Computed values

InBNAs in P3m1, at 1 GPa by LDA => atomic volume 14 Å³/atom
Ge$_{3}$Si$_{11}$ in R3m, +1% uniaxial deformation along [0001], cell otherwise fixed by GGA-PBEsol => mean NN distance 2.374 Å, shortest Ge nearest-neighbour distance 2.386 Å, first-shell Ge bond distance (max.) 2.463 Å
CrPSe$_{4}$, free-standing 2D crystal, in-plane ε$_{xx}$ = ε$_{yy}$ = +3% by GGA-PBEsol => largest local spin magnetic moment μ$_{spin}$ 2.835 μB, total energy per atom referenced to zero strain 12.38 meV atom⁻¹, mean in-plane 2D stress (positive = tensile) 1.752 N/m
TaTiMo$_{2}$ in P2/m by EAM (force field) => atomic volume 17 Å³/atom
half-Heusler HfNiSi by GGA-PBE => second-order elastic constant C$_{44}$ 87.27 GPa, isotropic Poisson ratio (VRH) 0.260, polycrystalline longitudinal elastic wave velocity v$_{l}$ 5.409 km/s, v$_{t}$ (polycrystal) 3.083 km/s, θ$_{D}$ from elastic constants 403.0 K
SnCuPF in P4/mmm, +1.5% shear strain between [001] and [100] by GGA-PBE => density of electronic states g(E) within roughly 0.2 eV on either side of the Fermi level 0.150 states/eV per atom, average band velocity magnitude at E$_{F}$ 11.79 10⁵ m/s, total energy per atom referenced to zero strain 0.261 meV atom⁻¹, shear stress σ$_{s}$ 0.310 GPa
TiSiC2 in P63mc, -1.6% biaxial strain in the (11-20) plane by GGA-PBE => atomic volume 12 Å³/atom
InGaAlAs$_{3}$ in Imm2 by GGA-PBE (remark: doubtful: the gap is so narrow that the bands may be inverted) => effective mass of electrons 0.02 m_0
BST 50/50 in Pm, [100] axis strained uniaxially by -3% by LDA+U (remark: doubtful) => hole conductivity effective mass (directional harmonic mean) 1.237 m_0
AgCuAl$_{6}$ in P-6m2, at 2.5 GPa by GGA-PBE => density of electronic states g(E) within roughly 0.2 eV on either side of the Fermi level 0.412 states/eV per atom
Pb$_{2}$HfTiO$_{6}$ in Pmm2, -3% (001) biaxial strain, out-of-plane dimension fixed by SevenNet-l3i5 (machine-learned potential) => total energy per atom referenced to zero strain 27.21 meV atom⁻¹, average in-plane stress (tensile positive) -11.16 GPa
AuCu$_{2}$ in P-3m1 by GGA-PBE => heat of formation 0.0 eV per atom
SnSi2CGe2 in P3m1 by GGA-PBEsol => lattice parameter a 3.722 Å, unit cell dimension c 9.587 Å, mass density 4.796 g/cm³, mean NN distance 2.209 Å
Na$_{3}$WN$_{3}$ in Cc, (010) plane strained biaxially by +1.5% by r²SCAN (remark: doubtful) => hole conductivity effective mass (directional harmonic mean) 3.222 m_0
ZrSiC$_{2}$ in P6$_{3}$mc by PET-OMAD-S (machine-learned potential) => Hill-averaged shear modulus G$_{H}$ 53.49 GPa, Hill-averaged Young's modulus 144.2 GPa, second-order elastic constant C$_{11}$ 266.2 GPa, second-order elastic constant C$_{12}$ 82.21 GPa, second-order elastic constant C$_{13}$ 117.0 GPa, second-order elastic constant C$_{33}$ 255.5 GPa
Li$_{2}$TaNbO$_{6}$ in R3, (0001) plane strained biaxially by +2% by GLLB-SC (remark: doubtful) => hole conductivity effective mass (directional harmonic mean) 2.387 m_0